Simulation summary

compound & space group & theory & excess of the least direct gap over the band gap by DD-r2SCANH [eV] \\
\hline
AgAlSeS & Cc & DD-r2SCANH with spin-orbit coupling & 0.00 \\
Na2ZnO2 (sodium zinc oxide) & P21/c & DD-r2SCANH with spin-orbit coupling & 0.00 \\
CuCdGaS3 (copper cadmium gallium sulfide) & Cm & DD-r2SCANH with spin-orbit coupling & 0.00 \\
Sr2LuNbO6 double perovskite & - & DD-r2SCANH with spin-orbit coupling & 0.00 \\
Sr9Ag2Zn4O14 (strontium silver zinc oxide) & C2/m & DD-r2SCANH with spin-orbit coupling & 0.13 \\
Pd2SeI2 & I41/amd & DD-r2SCANH with spin-orbit coupling & 0.27 \\
double perovskite Sr2CdTeO6 & - & DD-r2SCANH with spin-orbit coupling & 0.03 \\
Ag2HgSiSeS3 & Cm & DD-r2SCANH with spin-orbit coupling & 0.19 \\
xenotime YPO4 & I41/amd & DD-r2SCANH with spin-orbit coupling & 0.16 \\
Y3In5O12 (yttrium indium oxide) & Ia-3d & DD-r2SCANH with spin-orbit coupling & 0.00 \\
Sr2GaSbS5 & Pnma & DD-r2SCANH with spin-orbit coupling & 0.01 \\
AgCd2AlTe4 (silver cadmium aluminum telluride) & I-42m & DD-r2SCANH with spin-orbit coupling & 0.00 \\